First-principles data

We ran r2SCAN meta-GGA on ZnPt$_{6}$Fe$_{5}$ [No. 12] and found that its Fermi-level DOS including spin-orbit effects is 0.41 per eV per atom and its SOC-corrected cohesive energy is 4.97 eV atom⁻¹.

We ran r2SCAN meta-GGA on NbHfSi$_{2}$P$_{2}$ [No. 99] and found that its Fermi-level DOS including spin-orbit effects is 0.23 per eV per atom and its SOC-corrected cohesive energy is 5.51 eV atom⁻¹.